crystal	space group	theory	remark	result
CdSb₂S₄	R3̄m	HSE06+D3	-	calculated band gap 1.2 eV
Bi₂AlS₄I	C2/m	BLYP	doubtful	electron effective mass 0.23 m_e